DFT-PBEsol run on tetragonal Sr2RuO2S2 (I4/mmm), -1.5% biaxial strain in the (110) plane finished: magnetic moment = 0.24 μB/atom
DFT-PBEsol run on Pd2Ni3 (I4/mmm) finished: magnetic moment = 0.54 μB/atom
PW91 run on 2H-silver nickel oxide (P6_3/mmc) finished: magnetic moment = 0.23 μB/atom
LAK run on GdScO3 (Pnma), +3% biaxial strain in the (001) plane, other dimensions held finished: magnetic moment = 1.40 μB/atom